DFT results

## RhPt [P4/mmm], (1 0 1) surface, 15.8 Å thin film
DFT-PBE results
density of states within about 0.2 eV of the Fermi energy: 1.915 states/eV per atom